DFT results

Q: What does DFT (LDA) give for a neutral interstitial Kr atom in Ge1 S4 Se4 Sn3 in P-3m1 (vs. pure elements, 36 atoms/cell) (remark: doubtful: it includes the strain energy of another functional's geometry)?
A: The formation energy is 0.51 eV.

Task: estimate the DFT (LDA) result for a neutral Se-on-Sb antisite in As1 Sb3 Se3 in R3m (vs. pure elements, 28 atoms/cell) (remark: doubtful: it includes the strain energy of another functional's geometry).
Answer: formation energy 0.39 eV

Task: estimate the DFT-r2SCAN result for a neutral interstitial Li atom in B1 scandium arsenide (32-atom cell, Sc-rich growth conditions).
Answer: formation energy 0.58 eV

Task: estimate the PET-MAD-S 1.6 (machine-learned potential) result for a neutral vacancy on the I sublattice in Au2 I1 S3 in R-3m (vs. pure elements, 24 atoms/cell).
Answer: formation energy -0.03 eV